Computed values

formula, space group, system, theory, remark, result
MnFeGe(010) slab, "Pmmn, #59", film thickness 9.4 Å, HSE06, -, work function Φ 4.4 eV
CaHe2ZrF6, Fm-3m, "(110) surface, 6.0 Å film", r²SCAN+D3(BJ)-ATM, -, γ_surf 0.6 J/m^2
Bi₃Sb₃Se₂Te₇, "P1, #1", -, HSE06+D3(BJ), -, calculated widest band gap in the vicinity of the Fermi level 0.746 eV; calculated ε(lowest unoccupied) − ε(highest occupied) 0.746 eV
V₃C(010) slab, "Pnma, #62", film thickness 9.8 Å, SevenNet-l3i5 (machine-learned potential), -, γ_surf 3.1 J/m^2
W₂Mo₁₃(110) slab, "P1̄, #2", film thickness 8.4 Å, EAM (force field), doubtful: a label or description may not fit the structure that was computed, γ_surf 2.5 J/m^2
HfPt₃Pd₄(010) slab, "Immm, #71", film thickness 4.0 Å, HSE06, -, calculated band-gap energy 0.0 eV
HfTi₄MoSi₄, "P4/m, #83", -, PET-OMat-S (machine-learned potential), -, ΔEf -0.7 eV atom⁻¹
Sc₃AuAl₂(110) slab, "P4/mmm, #123", film thickness 4.8 Å, AM05, -, calculated band-gap energy 0.0 eV
Ba₃Pb₅, "Cmcm, #63", -, PBEsol, -, electronic DOS in a window of about ±0.4 eV centered on the Fermi energy 0.489 states/eV per atom
Cs₂SnBr₃ClI₂, "Fmm2, #42", -, SCAN+rVV10, doubtful: it includes the strain energy of another functional's geometry, ΔE_mix vs. I4/mmm Cs₂SnBr₄I₂ and I4/mmm Cs₂SnCl₄I₂ 2.351 meV per atom
La₆Co₂N(010) slab, "C2/m, #12", film thickness 7.7 Å, BEEF-vdW, doubtful: it includes the strain energy of another functional's geometry, γ_surf 0.6 J/m^2
AgAl₆(112̄0) slab, "R3̄m, #166", film thickness 5.7 Å, r²SCAN+D3(BJ)-ATM, -, work function Φ 4.2 eV
Al₂InGaTeSeS₂, "Pm, #6", -, AM05, -, ΔEf -0.5 eV atom⁻¹
FePd₂O₆, "P3̄1m, #162", "2D sheet, 1L", rVV10, -, maximum site-projected spin moment 1.672 Bohr magnetons
W2Ir9Ni, P4/mmm, "neutral W vacancy, 48-atom cell, from the pure elements", MS-B86bl, doubtful: it includes the strain energy of another functional's geometry, formation enthalpy 3.7 eV
Au3In5Sn, P3m1, "neutral In vacancy (site 4 of 5), 36-atom cell, from the pure elements", r2SCAN, -, formation enthalpy 0.9 eV